HfO2 (P-3m1), +5.4% shear strain between [11-20] and [0001]
functional: PET-OMat-S+D3(BJ) (machine-learned potential)
total energy per atom referenced to zero strain: 0.988 meV/atom
τ: 0.417 GPa

NiCu2Al (R-3m), uniaxially strained by +2.25% along [0001]
functional: MACE-MPA-0 (machine-learned potential)
total energy per atom referenced to zero strain: 3.708 meV/atom
σ_uniaxial (tensile > 0): 4.183 GPa

ZnS (P63mc), +2.25% shear strain between [1-100] and [0001]
functional: PBE
total energy per atom referenced to zero strain: 0.918 meV/atom
τ: 0.648 GPa

Au4InBi (R3), -4.5% (0001) biaxial strain
functional: r²SCAN
remark: doubtful
total energy per atom referenced to zero strain: 36.94 meV/atom

ordered InP0.25As0.5Sb0.25 (Pm), -0.75% (001) biaxial strain
functional: PBEsol
total energy per atom referenced to zero strain: 1.214 meV/atom
mean in-plane stress σ_∥ (positive = tensile): -0.864 GPa

Ga2Al2SnO8 (C2/m), +2% (100) biaxial strain
functional: r²SCAN
total energy per atom referenced to zero strain: 9.486 meV/atom
mean in-plane stress σ_∥ (positive = tensile): 6.726 GPa

AlBNP (P-6m2), uniaxially strained by -2% along [11-20]
functional: PBE+D3(BJ)
total energy per atom referenced to zero strain: 6.988 meV/atom
σ_uniaxial (tensile > 0): -7.963 GPa

ordered InP0.5Sb0.5 (P3m1), -0.5% (11-20) biaxial strain
functional: MACE-MPA-0 (machine-learned potential)
total energy per atom referenced to zero strain: 0.396 meV/atom
mean in-plane stress σ_∥ (positive = tensile): -0.406 GPa

ordered In0.5Ga0.5P (P3m1), -0.8% (0001) biaxial strain
functional: PBEsol
total energy per atom referenced to zero strain: 1.530 meV/atom
mean in-plane stress σ_∥ (positive = tensile): -1.306 GPa

InGa2AlSb4 (Pmm2), -0.5% uniaxial strain along [100]
functional: PET-OMAD-S (machine-learned potential)
total energy per atom referenced to zero strain: 0.162 meV/atom
σ_uniaxial (tensile > 0): -0.337 GPa

AgSbCl4 (C2/m), +3% (100) biaxial strain, out-of-plane dimension fixed
functional: PBE+D3(BJ)
total energy per atom referenced to zero strain: 5.964 meV/atom
mean in-plane stress σ_∥ (positive = tensile): 1.266 GPa

Ta2CN (P-6m2), uniaxially strained by -1.2% along [0001]
functional: SevenNet-0 (machine-learned potential)
total energy per atom referenced to zero strain: 2.707 meV/atom
σ_uniaxial (tensile > 0): -6.447 GPa